First-principles data

rhombohedral As₄Ga₄InP (R3m, No. 160), at 4 GPa
functional: GGA-PBEsol
mean atomic volume: 22.0 A^3/atom

triclinic AsB₄Ga₂In₂P₇ (P1, No. 1), P1 order with 25% unlike pairs
functional: HSE
mean atomic volume: 16.8 A^3/atom

monoclinic Se₇Y₂Zr₂ (C2/m, No. 12)
functional: GGA-PBEsol
mean atomic volume: 31.2 A^3/atom

orthorhombic Co₂Pt (Cmcm, No. 63), -3.6% uniaxial strain along [100]
functional: r2SCAN+rVV10
mean atomic volume: 12.2 A^3/atom

trigonal Al₂Ga₂NP₃ (P3m1, No. 156)
functional: MACE-MPA-0 (machine-learned potential)
mean atomic volume: 18.2 A^3/atom

tetragonal Mg₅RhZn (P4/mmm, No. 123)
functional: AM05
mean atomic volume: 19.6 A^3/atom

In3Ga2P5 (I-4m2)
functional: r²SCAN
mean atomic volume: 23.4 A^3/atom

C18H10Cl2O2Se2 (P-1), at 2 GPa
functional: MACE-MPA-0+D3(BJ) (machine-learned potential)
mean atomic volume: 10.8 A^3/atom

InGa2Sb3As6 (P3m1)
functional: GGA-PBEsol
mean atomic volume: 28.3 A^3/atom

tetragonal Ni₂ScSi₃ (I4/mmm, No. 139), +3% uniaxial strain along [100]
functional: GGA-PBEsol
mean atomic volume: 14.1 A^3/atom

tetragonal FeRu₂Ti₃ (P4/mmm, No. 123)
functional: MACE-MPA-0 (machine-learned potential)
mean atomic volume: 14.1 A^3/atom

Ti4O5 (I4/m), +2% biaxial strain in the (100) plane
functional: HSE
mean atomic volume: 10.1 A^3/atom